First-principles data

We ran HSE06 on rhombohedral bismuth monophosphide (BiP) (space group R3m, #160) (at 0.5 GPa) (remark: doubtful: it includes the strain energy of another functional's geometry) and found that its enthalpy difference with respect to the C2/m structure is 26.49 meV atom⁻¹.